{"compound": "the coincidence interface of Al3Sc(111) with Ru(0001)", "system": "matched at 3:13 surface cells, rotated by 16.1°, Ru strained by 2.7% and 2.7%", "method": "RPBE", "remark": "not checked against measurements; an idealized interface", "work of separation between the interfacial Al3Sc layer and the rest of the Al3Sc [J m⁻²]": 2.12}
{"compound": "coincidence interface of Al3Sc(111) with two sheets of graphene", "system": "supercell with 3:16 surface unit cells, rotation angle 30°, in-plane strains in graphene of 1.8% and 1.8%", "method": "RPBE+D4", "remark": "not checked against measurements; an idealized interface", "work of separation between the interfacial Al3Sc layer and the rest of the Al3Sc [J m⁻²]": 2.75}